Formula  Method  Remark  Result
amorphous Ta77Hf23 oxide  r2SCAN+rVV10  a learned potential made the glass  density 7.984 g/cc; elastic modulus 101 GPa; average number of nearest neighbors per cation 5.83; average nearest-neighbor bond length 1.999 Å; ΔE_form -3.17 eV atom⁻¹
amorphous Ge19Se81  r2SCAN+rVV10  a learned potential made the glass  density 4.173 g/cc; elastic modulus 12.3 GPa; mean coordination number (MCN) 2.38; average nearest-neighbor bond length 2.375 Å; ΔE_form -0.0860 eV atom⁻¹
non-crystalline Si0.64Al0.19Li0.17O1.65  r2SCAN+rVV10  a learned potential made the glass  density 2.385 g/cc; elastic modulus 72.4 GPa; average number of nearest neighbors per cation 4.00; average nearest-neighbor bond length 1.727 Å; ΔE_form -2.96 eV atom⁻¹
non-crystalline Sn0.64In0.26Zn0.1O1.77  r2SCAN+rVV10  a learned potential made the glass  density 6.597 g/cc; elastic modulus 121 GPa; average number of nearest neighbors per cation 5.67; average nearest-neighbor bond length 2.083 Å; ΔE_form -1.74 eV atom⁻¹
a-Al27Nb18Ti55  r²SCAN  a learned potential made the glass  density 4.895 g/cc; mean coordination number (MCN) 12.2; average nearest-neighbor bond length 2.888 Å; ΔE_form -0.0971 eV atom⁻¹
amorphous Ge13Se87  r2SCAN+rVV10  a learned potential made the glass  density 4.188 g/cc; elastic modulus 12.0 GPa; mean coordination number (MCN) 2.26; average nearest-neighbor bond length 2.370 Å; ΔE_form -0.0276 eV atom⁻¹
non-crystalline Sn0.44Si0.29In0.27O1.865  r2SCAN+rVV10  a learned potential made the glass  density 5.378 g/cc; elastic modulus 97.1 GPa; average number of nearest neighbors per cation 5.25; average nearest-neighbor bond length 1.993 Å; ΔE_form -2.09 eV atom⁻¹
a-Al29Ni21W50  r²SCAN  a learned potential made the glass  density 12.77 g/cc; mean coordination number (MCN) 12.4; average nearest-neighbor bond length 2.747 Å; ΔE_form 0.0626 eV atom⁻¹